Calculated properties

bixbyite In2O3 [Ia-3], N on O's site, net spin 0 μB at charge +5 and 1 μB at charge +4
functional: r²SCAN
remark: it has rearranged away from the named sites; an unsure charge correction; one charge would lose its carrier to a band; the same atoms are lower as another defect; such energies were too low in their lab check
vertical optical emission energy, conduction band to defect, charge +5 before capture: 1.06 eV

wurtzite GaN, defect pair of manganese substituting for gallium and a nitrogen vacancy defect, net spin 4 μB at charge +1 and 5 μB at charge 0, in a metastable form at charge +1
functional: HSE
remark: such energies were too low in their lab check
vertical optical emission energy, conduction band to defect, charge +1 before capture: 1.60 eV
Franck-Condon photoionization energy for electron release from charge 0: 3.00 eV
photon energy of vertical emission on hole capture at charge 0, if radiative: 0.21 eV
vertical absorption energy for exciting a valence band electron to the defect at charge +1: 1.61 eV

monoclinic Ga₂O₃, defect pair of nitrogen substituting for oxygen and an oxygen vacancy defect, on the O site with 4 Ga neighbours at a mean 2.01 Å and the O site with 4 Ga neighbours at a mean 2.01 Å, net spin 1 μB at charge +2 and 0 μB at charge +1, in a metastable form at charge +2
functional: HISS
remark: such values missed their lab check
vertical optical emission energy, conduction band to defect, charge +2 before capture: 1.91 eV
Franck-Condon photoionization energy for electron release from charge +1: 5.25 eV

cubic O₃Y₂ [No. 206], germanium substituting for yttrium, on the Y site with 6 O neighbours at a mean 2.28 Å, net spin 1 μB at charge 0 and 0 μB at charge -1
functional: HSE
remark: one charge is never the lowest (negative U); the host also self-traps holes; such energies were too low in their lab check
photon energy of vertical emission on hole capture at charge -1, if radiative: 1.66 eV
vertical absorption energy for exciting a valence band electron to the defect at charge 0: 4.67 eV

InGaZnO4 [P2/m], Al on Ga's site next to Li on Zn's site, with its cations ordered, net spin 1 μB at charge 0 and 0 μB at charge -1
functional: DD-r2SCAN
remark: the pair isn't bound at some charges; such values missed their lab check
vertical optical emission energy, conduction band to defect, charge 0 before capture: 1.58 eV
vertical absorption energy for exciting a valence band electron to the defect at charge 0: 2.50 eV

HfO₄Zr [No. 7], defect pair of yttrium substituting for zirconium and an oxygen vacancy defect, on the O site with 1 Hf + 2 Zr neighbours at a mean 2.11 Å, net spin 1 μB at charge 0 and 0 μB at charge -1, in a metastable form at charge -1
functional: HISS
remark: the pair isn't bound at some charges; such values missed their lab check
vertical optical emission energy, conduction band to defect, charge 0 before capture: 0.45 eV
Franck-Condon photoionization energy for electron release from charge -1: 2.37 eV

monoclinic HfO2 [P21/c], S on O's site next to a vacancy of O, on the O site with 3 Hf neighbours at a mean 2.08 Å and the O site with 3 Hf neighbours at a mean 2.08 Å, net spin 1 μB at charge +1 and 0 μB at charge 0, in a metastable form at charge 0
functional: HISS
remark: the host also self-traps holes; such values missed their lab check
photon energy of vertical emission on hole capture at charge 0, if radiative: 4.12 eV
vertical absorption energy for exciting a valence band electron to the defect at charge +1: 6.06 eV

4H-CSi, defect pair of boron substituting for silicon and magnesium substituting for silicon, on the quasi-cubic site of Si and the quasi-cubic site of Si, net spin 2 μB at charge +1 and 3 μB at charge 0
functional: HISS
remark: the spin is unsure; a lower electronic state was found; such values missed their lab check
vertical optical emission energy, conduction band to defect, charge +1 before capture: 0.75 eV
vertical absorption energy for exciting a valence band electron to the defect at charge +1: 2.93 eV

zinc-blende AsGa, defect pair of a gallium-on-arsenic antisite and an arsenic vacancy defect, net spin 1 μB at charge 0 and 0 μB at charge -1, in a metastable form at charge -1
functional: HSE
remark: such energies were too low in their lab check
vertical optical emission energy, conduction band to defect, charge 0 before capture: 0.54 eV
Franck-Condon photoionization energy for electron release from charge -1: 0.97 eV
photon energy of vertical emission on hole capture at charge -1, if radiative: 0.38 eV
vertical absorption energy for exciting a valence band electron to the defect at charge 0: 0.81 eV

Si-I, defect pair of substitutional zinc and a carbon interstitial defect, net spin 1 μB at charge +1 and 0 μB at charge 0
functional: DD-r2SCAN
remark: it has rearranged away from the named sites; the same atoms are lower as another defect; such values missed their lab check
vertical optical emission energy, conduction band to defect, charge +1 before capture: 0.54 eV
Franck-Condon photoionization energy for electron release from charge 0: 1.06 eV
photon energy of vertical emission on hole capture at charge 0, if radiative: 0.09 eV
vertical absorption energy for exciting a valence band electron to the defect at charge +1: 0.61 eV

wurtzite AlN [No. 186], sodium substituting for aluminum, net spin 1 μB at charge -1 and 0 μB at charge -2
functional: HISS
remark: such values missed their lab check
vertical optical emission energy, conduction band to defect, charge -1 before capture: 3.37 eV
Franck-Condon photoionization energy for electron release from charge -2: 5.17 eV
photon energy of vertical emission on hole capture at charge -2, if radiative: 1.45 eV
vertical absorption energy for exciting a valence band electron to the defect at charge -1: 3.24 eV

diamond-cubic Ge [Fd-3m], Al on Ge's site next to Al on Ge's site, net spin 0 μB at charge 0 and 1 μB at charge -1
functional: HISS
remark: a lower electronic state was found; the pair isn't bound at some charges; such values missed their lab check
vertical optical emission energy, conduction band to defect, charge 0 before capture: 0.74 eV
vertical absorption energy for exciting a valence band electron to the defect at charge 0: 0.33 eV

monoclinic O₂Zr [No. 14], niobium substituting for zirconium, net spin 1 μB at charge 0 and 2 μB at charge -1
functional: HISS
remark: such values missed their lab check
vertical optical emission energy, conduction band to defect, charge 0 before capture: 0.17 eV
Franck-Condon photoionization energy for electron release from charge -1: 2.15 eV

anatase TiO2 [I41/amd], Co on Ti's site, net spin 4 μB at charge -1 and 3 μB at charge -2
functional: HSE
remark: the host also self-traps holes; such energies were too low in their lab check
photon energy of vertical emission on hole capture at charge -2, if radiative: 1.44 eV
vertical absorption energy for exciting a valence band electron to the defect at charge -1: 3.18 eV

zinc-blende GaP [F-43m], Ag on Ga's site, net spin 2 μB at charge 0 and 1 μB at charge -1
functional: HSE
remark: the spin is unsure; such energies were too low in their lab check
vertical optical emission energy, conduction band to defect, charge 0 before capture: 1.67 eV
Franck-Condon photoionization energy for electron release from charge -1: 1.92 eV
photon energy of vertical emission on hole capture at charge -1, if radiative: 0.34 eV
vertical absorption energy for exciting a valence band electron to the defect at charge 0: 0.59 eV